[HSE06 hybrid DFT] manganese tetraboride (MnB4), film with its surfaces parallel to the (010) planes, ~11 Å thick, outermost B replaced by Ga: theoretical Eg = 0.00 eV
[HSE06 hybrid DFT] C2La3Si2 (space group I4/mmm, #139), (100) surface, 5.7 Å slab: theoretical Eg = 0.00 eV
[r2SCAN+rVV10] MgRh3V2 (space group P4/mmm, #123): theoretical Eg = 0.00 eV
[GGA-PBEsol] InLi2SbSe4 (space group I-4m2, #119), (100) surface, 13.9 Å slab: theoretical Eg = 0.00 eV
[r2SCAN+D3(BJ)+SOC] TiNb2N3 (space group P-6m2): theoretical Eg = 0.00 eV
[r2SCAN meta-GGA] PtNiO2 (space group R-3m) (remark: not the ground state): theoretical Eg = 0.00 eV
[HSEsol] Ge4Ir (space group Ccce, #68), (001) surface, 5.7 Å slab: theoretical Eg = 0.00 eV
[BEEF-vdW] AuLi2Sn2 (space group I4_1/amd, #141), (001) surface, 14.7 Å slab: theoretical Eg = 0.00 eV
[HSE06+D3] Hf2S4Se2Zr (space group Cm, #8), 2D form, 1L: theoretical Eg = 1.63 eV
[DD-r2SCANH] As2InP4Se12Tl (space group P1, #1): theoretical Eg = 2.05 eV
[HSE06 hybrid DFT] Ba2H3In3Sn3Sr (space group R3, #146): theoretical Eg = 0.87 eV
[HISS] As2Na2Th (space group P-3m1, #164): theoretical Eg = 1.95 eV